DFT results

Task: estimate the DFT (r2SCAN) result for Tl$_{4}$CsF$_{5}$ (space group No. 166).
Answer: volume 22.6 Å³/atom

Q: What does DFT (r2SCAN) give for AuHfSi (space group No. 62)?
A: The net moment is 0.00 μB/atom.